Calculated properties

bare amorphous InGaZnO4 substrate, Cl atom (bonded to O and Zn of the surface) of reacted Cl2 (split into Cl (on Zn) and Cl (on O and Zn)), at a coverage of 0.86/nm²
functional: r2SCAN ΔSCF on r2SCAN+rVV10 geometries
remark: not checked against measurements; one small patch, and a learned potential made the glass; other products may be lower; less sure, as electrons probably drifted into a level that the hole pulls down
Cl 2p3/2 XPS chemical shift referenced to the Cl-bonded Cl atom of gas-phase Cl2: -0.96 eV
screening contribution to the Cl 2p3/2 binding energy shift vs. Cl bonded to Cl in gaseous Cl2: -2.49 eV